bare TiN(100), H2 adsorbed on a full inhibitor layer of (dimethylamino)dimethyl(octyl)silane (bound by SiMe2(nOct)(NMe2) → SiC12H28N* + ½ H2; 1.1 per nm²), 1.78 nm² cell, gas at 10 Pa; transition-state theory on r²SCAN+rVV10 (remark: this method missed its lab check on layers' densities and losses; the reference surface relaxed to a lower form); lg θ_eq for molecular adsorption at 250 °C, with no reactions considered -9.7
bare W(110), reaction C2H5S* → C2H5* + S* at a full inhibitor layer of diethyl disulfide (bound by Et2S2 → 2 C2H5S*; 2.7 per nm²), 1.48 nm² cell; transition-state theory on optB88-vdW//r²SCAN+rVV10 (remark: r2SCAN+rVV10 missed its lab check on layers' densities and losses; with estimated vibrations); Arrhenius E_a,fwd at 250 °C 0.26 eV; base-10 logarithm of the forward rate constant in s⁻¹ at 250 °C 10.6; log10 of forward reaction events per site per second at 250 °C, disregarding the reverse reaction 10.6
a-HfO2 slab with 6.7 surface OH per nm², reaction acetone → acetone* (bound by its C and its O), 1.19 nm² cell; r²SCAN+rVV10 (remark: this method missed its lab check on barriers; one patch of a glass that a learned potential made); ΔE‡ (from the adsorbed state) 0.44 eV; transition-state energy relative to the separated reactants -0.62 eV
bare Cu(100) surface, reaction [C6H5N]H* + Hf(NMe2)4 → [C6H5N]Hf(NMe2)3* + HNMe2 (Hf(NMe2)4 = tetrakis(dimethylamido)hafnium) at a full inhibitor layer of aniline (bound by aniline → C6H6N* + ½ H2; 3.9 per nm²), less one molecule per cell,, 1.01 nm² cell; rev-vdW-DF2//r²SCAN+rVV10 (remark: not checked against measurements); transition-state energy relative to the separated reactants 0.39 eV; ΔE‡ (from the adsorbed state) 1.32 eV; ΔE, separated reactants → adsorbed products -0.42 eV; ΔE_rxn (separated reactants → separated products) 0.28 eV
amorphous MoO3 with 4.1 OH/nm² (model of the native oxide on Mo), reaction Ru(tmm)(CO)3 → Ru(tmm)(CO)2* + CO (Ru(tmm)(CO)3 = tricarbonyl(trimethylenemethane)ruthenium) at a full inhibitor layer of acetic acid (bound by AcOH + OH* → C2H3O2* + H2O; 4.1 per nm²), less one molecule per cell,, 1.46 nm² cell, gas at 10 Pa; transition-state theory on optB88-vdW//r²SCAN+rVV10 (remark: not checked against measurements; a structure isn't fully relaxed; from a constrained structure, not a true saddle; one patch of a glass that a learned potential made; the reference layer relaxed to a lower form; the separated products may be too high; with estimated vibrations); log10 of the net rate per site in s⁻¹ at 250 °C, for this reaction in the absence of competing ones -9.7; log10 of the net rate per site in s⁻¹ at 350 °C, for this reaction in the absence of competing ones -8.1
OH-covered wurtzite CoO(0001) (5.7 bridging OH/nm²) as a model for the native oxide on Co, reaction Hf(NO3)4 → Hf(NO3)3* + NO3*, 1.40 nm² cell, gas at 10 Pa; transition-state theory on optB88-vdW//r²SCAN+rVV10 (remark: r2SCAN+rVV10 missed its lab check on sticking probabilities; a lower path may exist; this method nearly closes the oxide's gap); log10 of the rate constant of the reverse reaction in s⁻¹ at 250 °C 0.7
bare Ru(0001) surface, bis(acetylacetonato)dicarbonylruthenium adsorbed on a full inhibitor layer of bis(dimethylamino)dimethylsilane (bound by SiMe2(NMe2)2 → SiC6H17N2* + ½ H2; 1.9 per nm²), 1.57 nm² cell; rev-vdW-DF2//r²SCAN+rVV10 (remark: not checked against measurements); energy of molecular adsorption, with negative values meaning bound -0.62 eV
β-Si3N4(0001) terminated with 6.0 Cl/nm² and 6.0 NH/nm², (cyclopentadienyl)tris(dimethylamido)hafnium adsorbed, 1.50 nm² cell; HSE06-D3(BJ)//r²SCAN+rVV10 (remark: not checked against measurements); energy of molecular adsorption, with negative values meaning bound -0.70 eV